Computed values

We ran Boltzmann equation in r²SCAN, with Mg's mass set to 65.4 on trigonal MgZnO₂ [P3m1] (temperature: 300, grain: 20, mass of: Mg, mass: 65.4) and found that its off-diagonal share of the phonon thermal conductivity at room temperature from r2SCAN Boltzmann transport with one atomic species assigned a different mass is 0.19 %, its four-phonon contribution to the total scattering rate of heat-carrying phonons at room temperature with one element's mass modified (BTE, r2SCAN) is 7.8 %, its phonon MFP at 50% κL accumulation at room temperature from the r2SCAN BTE with the atomic mass of one element modified is 102.9 nm, its r2SCAN phonon thermal conductivity in the a direction at room temperature from Boltzmann transport theory with one element's mass artificially altered is 49.96 W/m·K, its b-axis lattice thermal conductivity at room temperature (BTE, r2SCAN) with the atomic mass of one element changed is 49.96 W/m·K and its c-axis lattice thermal conductivity at room temperature from the Boltzmann transport equation in r2SCAN with the atomic mass of one element altered is 45.78 W/m·K.
We ran Boltzmann equation in r²SCAN, with Al's mass set to 69.7 on CuAu-ordered GaAlN₂ (temperature: 300, mass of: Al, mass: 69.7) and found that its off-diagonal share of the phonon thermal conductivity at room temperature from r2SCAN Boltzmann transport with one atomic species assigned a different mass is 0.02 %, its four-phonon contribution to the total scattering rate of heat-carrying phonons at room temperature with one element's mass modified (BTE, r2SCAN) is 5.9 %, its phonon MFP at 50% κL accumulation at room temperature from the r2SCAN BTE with the atomic mass of one element modified is 240.1 nm, its r2SCAN phonon thermal conductivity in the a direction at room temperature from Boltzmann transport theory with one element's mass artificially altered is 231.11 W/m·K, its b-axis lattice thermal conductivity at room temperature (BTE, r2SCAN) with the atomic mass of one element changed is 231.11 W/m·K and its c-axis lattice thermal conductivity at room temperature from the Boltzmann transport equation in r2SCAN with the atomic mass of one element altered is 215.78 W/m·K.
We ran Boltzmann equation in r²SCAN, with Pb's mass set to 137.3 on hexagonal PbLa₄Si₃O₁₃ [P6₃] (temperature: 300, mass of: Pb, mass: 137.3) and found that its off-diagonal share of the phonon thermal conductivity at room temperature from r2SCAN Boltzmann transport with one atomic species assigned a different mass is 47.06 %, its four-phonon contribution to the total scattering rate of heat-carrying phonons at room temperature with one element's mass modified (BTE, r2SCAN) is 16.7 %, its phonon MFP at 50% κL accumulation at room temperature from the r2SCAN BTE with the atomic mass of one element modified is 12.0 nm, its r2SCAN phonon thermal conductivity in the a direction at room temperature from Boltzmann transport theory with one element's mass artificially altered is 1.14 W/m·K, its b-axis lattice thermal conductivity at room temperature (BTE, r2SCAN) with the atomic mass of one element changed is 1.14 W/m·K and its c-axis lattice thermal conductivity at room temperature from the Boltzmann transport equation in r2SCAN with the atomic mass of one element altered is 1.37 W/m·K.
We ran Boltzmann equation in r²SCAN, with Se's mass set to 32.1 on zinc-blende CdSe [F4̄3m] (temperature: 300, mass of: Se, mass: 32.1) and found that its off-diagonal share of the phonon thermal conductivity at room temperature from r2SCAN Boltzmann transport with one atomic species assigned a different mass is 1.40 %, its four-phonon contribution to the total scattering rate of heat-carrying phonons at room temperature with one element's mass modified (BTE, r2SCAN) is 39.7 %, its phonon MFP at 50% κL accumulation at room temperature from the r2SCAN BTE with the atomic mass of one element modified is 201.3 nm, its r2SCAN phonon thermal conductivity in the a direction at room temperature from Boltzmann transport theory with one element's mass artificially altered is 10.98 W/m·K, its b-axis lattice thermal conductivity at room temperature (BTE, r2SCAN) with the atomic mass of one element changed is 10.98 W/m·K and its c-axis lattice thermal conductivity at room temperature from the Boltzmann transport equation in r2SCAN with the atomic mass of one element altered is 10.98 W/m·K.
We ran Boltzmann equation in r²SCAN, with Co's mass set to 27 on spinel MgCo₂O₄ (temperature: 300, mass of: Co, mass: 27.0) and found that its off-diagonal share of the phonon thermal conductivity at room temperature from r2SCAN Boltzmann transport with one atomic species assigned a different mass is 2.19 %, its four-phonon contribution to the total scattering rate of heat-carrying phonons at room temperature with one element's mass modified (BTE, r2SCAN) is 2.2 %, its phonon MFP at 50% κL accumulation at room temperature from the r2SCAN BTE with the atomic mass of one element modified is 137.4 nm, its r2SCAN phonon thermal conductivity in the a direction at room temperature from Boltzmann transport theory with one element's mass artificially altered is 60.62 W/m·K, its b-axis lattice thermal conductivity at room temperature (BTE, r2SCAN) with the atomic mass of one element changed is 60.62 W/m·K and its c-axis lattice thermal conductivity at room temperature from the Boltzmann transport equation in r2SCAN with the atomic mass of one element altered is 60.62 W/m·K.
We ran Boltzmann equation in r²SCAN+rVV10, with Al's mass set to 69.7 on GaAlSb2 [P-4m2] (temperature: 300, mass of: Al, mass: 69.7) and found that its off-diagonal share of the phonon thermal conductivity at room temperature from r2SCAN Boltzmann transport with one atomic species assigned a different mass is 0.11 %, its four-phonon contribution to the total scattering rate of heat-carrying phonons at room temperature with one element's mass modified (BTE, r2SCAN) is 23.2 %, its phonon MFP at 50% κL accumulation at room temperature from the r2SCAN BTE with the atomic mass of one element modified is 639.4 nm, its r2SCAN phonon thermal conductivity in the a direction at room temperature from Boltzmann transport theory with one element's mass artificially altered is 37.62 W/m·K, its b-axis lattice thermal conductivity at room temperature (BTE, r2SCAN) with the atomic mass of one element changed is 37.62 W/m·K and its c-axis lattice thermal conductivity at room temperature from the Boltzmann transport equation in r2SCAN with the atomic mass of one element altered is 36.92 W/m·K.
We ran Boltzmann equation in r²SCAN+rVV10, with Be's mass set to 3 on zinc-blende BeSe [F4̄3m] (temperature: 300, mass of: Be, mass: 3.0) and found that its off-diagonal share of the phonon thermal conductivity at room temperature from r2SCAN Boltzmann transport with one atomic species assigned a different mass is 0.43 %, its four-phonon contribution to the total scattering rate of heat-carrying phonons at room temperature with one element's mass modified (BTE, r2SCAN) is 2.8 %, its phonon MFP at 50% κL accumulation at room temperature from the r2SCAN BTE with the atomic mass of one element modified is 247.1 nm, its r2SCAN phonon thermal conductivity in the a direction at room temperature from Boltzmann transport theory with one element's mass artificially altered is 107.05 W/m·K, its b-axis lattice thermal conductivity at room temperature (BTE, r2SCAN) with the atomic mass of one element changed is 107.05 W/m·K and its c-axis lattice thermal conductivity at room temperature from the Boltzmann transport equation in r2SCAN with the atomic mass of one element altered is 107.05 W/m·K.
We ran Boltzmann equation in r²SCAN, with Ga's mass set to 27 on rhombohedral La₂GaAlO₆ [R3̄] (temperature: 300, mass of: Ga, mass: 27.0) and found that its off-diagonal share of the phonon thermal conductivity at room temperature from r2SCAN Boltzmann transport with one atomic species assigned a different mass is 12.97 %, its four-phonon contribution to the total scattering rate of heat-carrying phonons at room temperature with one element's mass modified (BTE, r2SCAN) is 13.7 %, its phonon MFP at 50% κL accumulation at room temperature from the r2SCAN BTE with the atomic mass of one element modified is 2.7 nm, its r2SCAN phonon thermal conductivity in the a direction at room temperature from Boltzmann transport theory with one element's mass artificially altered is 4.84 W/m·K, its b-axis lattice thermal conductivity at room temperature (BTE, r2SCAN) with the atomic mass of one element changed is 4.84 W/m·K and its c-axis lattice thermal conductivity at room temperature from the Boltzmann transport equation in r2SCAN with the atomic mass of one element altered is 6.37 W/m·K.
We ran Boltzmann equation in r²SCAN+rVV10, with Tl's mass set to 23 on triclinic Tl₂PdAs₄Se₈ [P1̄] (temperature: 300, mass of: Tl, mass: 23.0) and found that its off-diagonal share of the phonon thermal conductivity at room temperature from r2SCAN Boltzmann transport with one atomic species assigned a different mass is 27.97 %, its four-phonon contribution to the total scattering rate of heat-carrying phonons at room temperature with one element's mass modified (BTE, r2SCAN) is 16.0 %, its phonon MFP at 50% κL accumulation at room temperature from the r2SCAN BTE with the atomic mass of one element modified is 6.4 nm, its r2SCAN phonon thermal conductivity in the a direction at room temperature from Boltzmann transport theory with one element's mass artificially altered is 0.82 W/m·K, its b-axis lattice thermal conductivity at room temperature (BTE, r2SCAN) with the atomic mass of one element changed is 0.47 W/m·K and its c-axis lattice thermal conductivity at room temperature from the Boltzmann transport equation in r2SCAN with the atomic mass of one element altered is 0.33 W/m·K.
When 2H-LiTaSe2 [P63/mmc] (temperature: 300, mass of: Li, mass: 1.0) is calculated with Boltzmann equation in r²SCAN+rVV10, with Li's mass set to 1, the off-diagonal share of the phonon thermal conductivity at room temperature from r2SCAN Boltzmann transport with one atomic species assigned a different mass is 0.46 %, the four-phonon contribution to the total scattering rate of heat-carrying phonons at room temperature with one element's mass modified (BTE, r2SCAN) is 4.3 %, the phonon MFP at 50% κL accumulation at room temperature from the r2SCAN BTE with the atomic mass of one element modified is 58.2 nm, the r2SCAN phonon thermal conductivity in the a direction at room temperature from Boltzmann transport theory with one element's mass artificially altered is 16.69 W/m·K, the b-axis lattice thermal conductivity at room temperature (BTE, r2SCAN) with the atomic mass of one element changed is 16.69 W/m·K and the c-axis lattice thermal conductivity at room temperature from the Boltzmann transport equation in r2SCAN with the atomic mass of one element altered is 5.13 W/m·K.
We ran Boltzmann equation in r²SCAN, with Al's mass set to 102.9 on trigonal Al₂Rh₄O₉ [P3̄c1] (temperature: 300, mass of: Al, mass: 102.9) and found that its off-diagonal share of the phonon thermal conductivity at room temperature from r2SCAN Boltzmann transport with one atomic species assigned a different mass is 1.31 %, its four-phonon contribution to the total scattering rate of heat-carrying phonons at room temperature with one element's mass modified (BTE, r2SCAN) is 2.8 %, its phonon MFP at 50% κL accumulation at room temperature from the r2SCAN BTE with the atomic mass of one element modified is 234.4 nm, its r2SCAN phonon thermal conductivity in the a direction at room temperature from Boltzmann transport theory with one element's mass artificially altered is 28.90 W/m·K, its b-axis lattice thermal conductivity at room temperature (BTE, r2SCAN) with the atomic mass of one element changed is 28.90 W/m·K and its c-axis lattice thermal conductivity at room temperature from the Boltzmann transport equation in r2SCAN with the atomic mass of one element altered is 23.86 W/m·K.
When orthorhombic Cs₂ZnTe₂ [Ibam] (temperature: 300, mass of: Cs, mass: 300.0) is calculated with Boltzmann equation in r²SCAN, with Cs's mass set to 300, the off-diagonal share of the phonon thermal conductivity at room temperature from r2SCAN Boltzmann transport with one atomic species assigned a different mass is 7.24 %, the four-phonon contribution to the total scattering rate of heat-carrying phonons at room temperature with one element's mass modified (BTE, r2SCAN) is 10.8 %, the phonon MFP at 50% κL accumulation at room temperature from the r2SCAN BTE with the atomic mass of one element modified is 32.1 nm, the r2SCAN phonon thermal conductivity in the a direction at room temperature from Boltzmann transport theory with one element's mass artificially altered is 0.51 W/m·K, the b-axis lattice thermal conductivity at room temperature (BTE, r2SCAN) with the atomic mass of one element changed is 0.33 W/m·K and the c-axis lattice thermal conductivity at room temperature from the Boltzmann transport equation in r2SCAN with the atomic mass of one element altered is 1.17 W/m·K.